Computed values

Formula  Case  Functional  Remark  ¹⁷O isotropic hyperfine coupling constant [MHz]  ¹⁷O hyperfine principal value (smallest in magnitude) [MHz]  ¹⁷O hyperfine coupling Ayy (intermediate-magnitude principal value) [MHz]  Oxygen-17 principal hyperfine parameter A of largest magnitude [MHz]
InGaZnO₄ (amorphous, low density, 4.75 g/cm³)  O atom (neighbours Zn at 1.88 Å (which has 3 O), Zn at 1.95 Å (4 O), In at 2.10 Å (3 O); 4.09 Å from the defect) at an O vacancy holding one H (charge 0; as H on metal; the missing O was bonded to 2 In and 1 Zn; nearest metals In at 2.1 Å, Zn at 2.2 Å, In at 2.4 Å, Ga at 3.1 Å and Ga at 3.8 Å)  LAK on r2SCAN geometries  not checked against measurements; a learned potential made the glass; it may ionize in a larger cell; this form is never the stable one in HSE06  -98.0  -85.0  -86.0  -125
indium gallium oxide (amorphous, 1 In per 1 Ga)  O atom (neighbours Ga at 1.86 Å (which has 3 O), In at 2.13 Å (6 O), In at 2.17 Å (6 O); 2.97 Å from the defect) at an O vacancy holding one H (charge 0; as H on metal; the missing O was bonded to 2 In and 1 Ga; nearest metals Ga at 2.0 Å, In at 2.0 Å, In at 2.1 Å, In at 3.7 Å and Ga at 3.7 Å)  LAK on r2SCAN geometries  not checked against measurements; a learned potential made the glass; it may ionize in a larger cell; this form is never the stable one in HSE06  -70.6  -63.1  -63.1  -85.6
amorphous In-Ga-Zn-O (In:Ga:Zn = 1:3:6)  O atom (neighbours Ga at 1.84 Å (which has 3 O), Zn at 1.94 Å (4 O), In at 2.08 Å (5 O); 2.92 Å from the defect) at an O vacancy holding one H (charge 0; as H on metal; the missing O was bonded to 2 Ga and 1 Zn; nearest metals Ga at 1.7 Å, Zn at 2.0 Å, Ga at 2.3 Å, Zn at 3.2 Å and Ga at 3.3 Å)  HSE06 on r2SCAN geometries  not checked against measurements; a learned potential made the glass; this form is never the stable one in HSE06  -33.4  -16.2  -16.8  -67.2
indium gallium oxide (amorphous, 1 In per 2 Ga)  O atom (neighbours Ga at 1.87 Å (which has 5 O), Ga at 1.87 Å (3 O), Ga at 1.88 Å (4 O); 2.77 Å from the defect) at an O vacancy holding one H (charge 0; as H on metal; the missing O was bonded to 2 In and 2 Ga; nearest metals Ga at 1.8 Å, In at 2.0 Å, In at 2.3 Å, Ga at 2.5 Å and Ga at 3.7 Å)  LAK on r2SCAN geometries  not checked against measurements; a learned potential made the glass; it may ionize in a larger cell; this form is never the stable one in HSE06  -88.0  -79.0  -79.0  -107